Simulation summary

DFT-r2SCAN gives monoclinic Mn₁₆SiGe (C2/m) a mean bond length at the Si site for 12-fold coordination of 2.523 Å and a mean bond length at the Ge site for 12-fold coordination of 2.547 Å.